Calculations on Ag$_{2}$S$_{4}$SrZr in Cmm2 with DFT (r2SCAN) yield a bulk modulus of 57 GPa.

Calculations on AlInN$_{3}$Sc in P3m1 with DFT (LDA) yield a bulk modulus of 227 GPa.

Calculations on ordered GaP$_{0.5}$As$_{0.5}$ in P3m1 with DFT (PBEsol) yield a bulk modulus of 77 GPa.

Calculations on C in Fd-3m with DFT (LDA) yield a bulk modulus of 472 GPa. Measurements on C (Fd-3m) find a bulk modulus of 442 GPa (diamond, isothermal).

Calculations on Pb in Fd-3m (at 1.5 GPa) with PBE+rVV10L yield a bulk modulus of 35 GPa. Experiment gives Pb (Fm-3m) at ambient pressure a bulk modulus of 45.8 GPa (cast).

Calculations on vanadium(II) iodide in P$\bar{3}$m1 with PBE+D3(BJ) yield a bulk modulus of 23 GPa. In experiments on VI2 (P-3m1), the bulk modulus is 27.4 GPa.

Calculations on FeRuS$_{4}$ in P2/m with DFT (PBEsol) yield a bulk modulus of 175 GPa.

Calculations on Cd3SeTe2 in Imm2 (on the lattice of Hg3SeTe2) with Stillinger-Weber (force field) yield a bulk modulus of 46 GPa.